First-principles data

RS-DDH run on orthorhombic KNa₂P (Pmmn) finished: calculated band-gap energy = 1.1 eV
rev-vdW-DF2 run on tetragonal FeBe₃ (P4/mmm), -0.8% strain applied along the [110] axis (remark: not the ground state) finished: net spin moment = 0.0 μ_B/atom